First-principles data

At the PET-OMat-S (machine-learned potential) level, Be3ZnSe4 [P-43m, cubic] (pressure: 7.5 GPa) shows a lowest optical phonon at the zone centre (negative if imaginary) of 91.30 cm⁻¹.
At the hybrid DFT (HSE06) level, BaAu3Ga2 [P6/mmm] (on the lattice of BaPd3Ga2) shows a lowest optical phonon at the zone centre (negative if imaginary) of 48.80 cm⁻¹.
According to DFT-PBEsol, LuMoO4Cl [P-1] has a lowest optical phonon at the zone centre (negative if imaginary) of 60.08 cm⁻¹, a mean electronic relative permittivity of 3.899 and a long-wavelength refractive index (mean over directions) of 1.974.
At the hybrid DFT (HSE06) level, AgHg2GaS4 [I-42m] (+2% biaxial strain in the (001) plane) shows a lowest optical phonon at the zone centre (negative if imaginary) of 28.60 cm⁻¹.
At the DFT (r2SCAN) level, SrYAgSe3 [Cmcm] shows a lowest optical phonon at the zone centre (negative if imaginary) of 40.80 cm⁻¹.
According to DFT (r2SCAN), L12 TiPt3 has a lowest optical phonon at the zone centre (negative if imaginary) of 101.8 cm⁻¹.
According to DFT (r2SCAN), BaSiTeO6 [P-6c2, hexagonal] has a lowest optical phonon at the zone centre (negative if imaginary) of 60.02 cm⁻¹, a mean electronic relative permittivity of 3.187, a long-wavelength refractive index (mean over directions) of 1.785 and a birefringence (extraordinary less ordinary index) of -0.092.
At the spline MEAM (force field) level, titanium [P6/mmm, hexagonal] shows a lowest optical phonon at the zone centre (negative if imaginary) of 132.7 cm⁻¹.
According to DFT (r2SCAN), MnCuGa [P63/mmc, hexagonal] (remark: doubtful) has a lowest optical phonon at the zone centre (negative if imaginary) of 83.56 cm⁻¹.
According to MACE-MPA-0 (machine-learned potential), Al2B2SbAs3 [Cm, monoclinic] has a lowest optical phonon at the zone centre (negative if imaginary) of 68.21 cm⁻¹.
According to PET-OMat-S (machine-learned potential), PdPtAuCu2 [Cm] (at 2.5 GPa) has a lowest optical phonon at the zone centre (negative if imaginary) of 93.42 cm⁻¹.
According to DFT-PBEsol, InGa5P6 [R3, rhombohedral] has a lowest optical phonon at the zone centre (negative if imaginary) of 67.69 cm⁻¹.
According to DFT-PBEsol, HfRh2Pt [P4/mmm, tetragonal] has a lowest optical phonon at the zone centre (negative if imaginary) of 124.4 cm⁻¹.
At the DFT-PBEsol level, Sc2AlGaN4 [C2/m, monoclinic] (+2.4% equibiaxial strain in (001), other strain components zero) shows a lowest optical phonon at the zone centre (negative if imaginary) of 110.2 cm⁻¹, a mean electronic relative permittivity of 8.627 and a long-wavelength refractive index (mean over directions) of 2.937.
At the MACE-MPA-0 (machine-learned potential) level, Zr4CdGa [I422, tetragonal] (ε_[110] = -1%, uniaxial) shows a lowest optical phonon at the zone centre (negative if imaginary) of 51.02 cm⁻¹.
At the DFT-PBEsol level, Cu2SnTe3 [Imm2, orthorhombic] (+0.8% equibiaxial strain in (001)) shows a lowest optical phonon at the zone centre (negative if imaginary) of 45.57 cm⁻¹.